Simulation summary

rev-vdW-DF2 gives cyclo[CH(SiCl)CHCHCHCH] adsorbed on Si-terminated Mo3Si(110) a max. C-C bond length (adsorbate) of 1.55 Å. rev-vdW-DF2//r²SCAN+rVV10 predicts that the reaction SiMe3(NHSiMe3) → hmds* + H* (by N-H scission, opening one of the surface's Si-O bonds; SiMe3(NHSiMe3) = hexamethyldisilazane) on amorphous SiO₂ surface with an OH density of 4.1 nm⁻² (1.45 nm² surface unit cell) (remark: not checked against measurements; one patch of a glass that a learned potential made; the slab has a lower form) has a reaction energy from the separated reactants to the adsorbed products of -0.52 eV. ωB97M-V//ωB97X-D3(BJ) predicts that the gas-phase dissociation Ir(hfac)(CO)2⁺ → Ir(CO)2 + hfac⁺ (rearranged) (hfac: hexafluoroacetylacetonato) (remark: not checked against measurements) has a 0 K dissociation energy of 5.87 eV. r²SCAN+rVV10 gives Pt(MeCp)Me3 adsorbed on hydroxylated α-Al2O3(0001), with 15.3 bridging OH per nm² (coverage 0.73 per nm², intact) a nearest nonbonded approach of adsorbate H to surface O of 2.16 Å, a maximum change in C–C bond length upon adsorption of 0.011 Å and a largest adsorption-induced change in Pt-C bond length of -0.011 Å. optB88-vdW//r²SCAN+rVV10 predicts that the reaction Ru(tmm)(CO)3 → Ru(tmm)(CO)2* + CO* (Ru(tmm)(CO)3 = tricarbonyl(trimethylenemethane)ruthenium) at a full inhibitor layer of aniline (bound by aniline → C6H6N* + ½ H2; 2.6 per nm²) on clean Mo(110) (1.54 nm² surface unit cell) (remark: not checked against measurements; from a constrained structure, not a true saddle; the inhibitors move aside, over an unknown barrier; the top may be a constrained point on the way into the layer) has a transition-state energy relative to the separated reactants of 0.86 eV, an Ea from the adsorbed state of 1.47 eV and a change in transition-state energy on inhibition, inhibited minus uninhibited, most favourable site on each surface of 5.36 eV. B3LYP-D4/C-PCM predicts that the first transition state in the aqueous cleavage of the Si-N bond of Si(NHSiH3)2(OH)-NHSiH3 (a cluster model of silicon nitride) by water (helped by ethylenediamine) (3 further explicit waters, etchant at 1 mol/L, associative path; at this point: Si-O forms) has a Si-N bond distance (bond to the leaving group) of 1.722 Å, a magnitude of the imaginary wavenumber of 66 cm-1, a silicon–oxygen separation along the forming bond of 2.467 Å and an angle between the forming bond and the leaving-group bond of 79 degrees. DFT-r2SCAN gives S substituting for Ru at the RuAl(110)/Si-terminated 3C-SiC(111) coincidence interface (solute in place of Ru, 1.1 Å away from the interface plane, areal density one solute per 1.64 nm², 13:20 cell matching, rotation angle 16.1°, SiC in-plane strains of 0.8% and -1.3%) (remark: not checked against measurements; an idealized interface, with no sites tried inside the SiC; the host has moments that may be an artifact) a bulk-to-segregation-site energy difference for the solute, substitutional in bulk RuAl as reference (negative = exothermic segregation) of -1.29 eV. PBEsol on HSE06 geometries predicts that the H–N complex (Hᵢ–N_{C}) in 4H-CSi (4H polytype, charge +1, spin 1/2, on the quasi-cubic site of C, about Cs symmetry, nucleus: Si with 4 C at 1.88 to 1.90 Å, 3.94 Å from the atom with the most spin, mean of 2 alike) (remark: this charge is never the stable one; the isotropic part lacks core polarization) has an isotropic hyperfine constant a(²⁹Si) of -27.9 MHz and a silicon-29 dipolar hyperfine coupling constant (A∥ − A_iso)/2 of -4.09 MHz. r²SCAN+rVV10 predicts that Pca2₁ ZrO₂ with 6.25% Gd on cation sites, compensated by vacancies on 1.56% of O sites (biaxially strained (0%) (111) film, one Zr₃₀Gd₂O₆₃ special quasi-random supercell, monodomain state, direction 1 the long axis and direction 3 the polar axis, with P measured from fluorite) (remark: not checked against measurements) has an elastic modulus C11 of 352 GPa, an elastic modulus C22 of 378 GPa, an elastic modulus C33 of 383 GPa, an elastic modulus C23 of 132 GPa, an elastic modulus C13 of 115 GPa and an elastic modulus C12 of 147 GPa. r²SCAN+rVV10 gives polar orthorhombic (Pca21) HfO2 with Sb on 18.8% of the cation sites and compensating vacancies on 4.69% of the O sites (stress-free, one quasi-random Hf26Sb6O61 cell, uniform polarization reversal with the polar and spacer layers swapping roles) (remark: not checked against measurements) an E_reversed − E_initial (dopants fixed in place) of 48.6 meV per formula unit and a spontaneous polarization Ps (half the switched charge along c) of 34.5 μC/cm². DFT-PBEsol predicts that orthorhombic B₄V₃ [No. 71] (r²SCAN geometry, a < b < c setting) has a ballistic-limit conductance per cross-sectional area, current crossing the (001) plane of 0.749 ×10¹⁵ S/m², a ballistic-limit conductance per cross-sectional area, current crossing the (100) plane of 0.919 ×10¹⁵ S/m², a ballistic-limit conductance per cross-sectional area, current crossing the (010) plane of 0.807 ×10¹⁵ S/m², a ballistic-limit conductance per cross-sectional area, current crossing the (110) plane of 0.824 ×10¹⁵ S/m², a ballistic-limit conductance per cross-sectional area, current crossing the (101) plane of 0.912 ×10¹⁵ S/m² and a ballistic-limit conductance per cross-sectional area, current crossing the (011) plane of 0.805 ×10¹⁵ S/m². rev-vdW-DF2 gives Ru(tmm)(CO)2 adsorbed on Ru/Si-terminated CsCl-type RuSi(110) (tmm: trimethylenemethane) a net Bader charge of the adsorbate of -0.82 e, an adsorption-induced work function change at a coverage of one adsorbate per 0.97 nm² of -0.10 eV and a highest harmonic vibrational frequency of the adsorbate of 3097 cm-1. ωB97X-D3(BJ) predicts that gaseous IrH(PF3)4⁻ (doublet, anion of: hydridotetrakis(trifluorophosphine)iridium) has a Hirshfeld atomic charge of Ir of -0.26 e, a Hirshfeld atomic charge of H of -0.06 e, a least positive Hirshfeld charge on one trifluorophosphine ligand of -0.44 e, a most positive Hirshfeld charge on one trifluorophosphine ligand of -0.08 e, an Ir Hirshfeld spin population of 0.07 and a H Hirshfeld spin population of 0.02. ωB97M-V//ωB97X-D3(BJ) gives the gas-phase dissociative ionization e⁻ + SiH3(dmp) → SiH3 + dmp⁺ (rearranged) + 2 e⁻ (dmp: 3-dimethylaminopropyl) (remark: not checked against measurements) a thermochemical onset at 0 K of 8.66 eV. a collision-limit estimate on r²SCAN-D4//PBE0-D3(BJ) with Lindemann falloff predicts that the gas-phase reaction RuOF → RuF + O (remark: not checked against measurements; a ground state's spin is unsure; spin-orbit coupling is treated only roughly) has a log10 of an upper bound on the rate constant in s⁻¹ at 300 °C, in 100 Pa of N₂ of -38.7. transition-state theory on PBE0-D3(BJ) with Lindemann falloff gives the gas-phase reaction HiPr-amd → CH3CH(CH3)NC(CH3)NC(CH3)CH3 + H2 (HiPr-amd: N,N'-diisopropylacetamidine) (remark: the same calculation in ωB97M-V missed its lab check on main-group rates) a log10 k(T, p) in s⁻¹ for T = 300 °C, p = 100 Pa, bath gas N₂ of -6.9.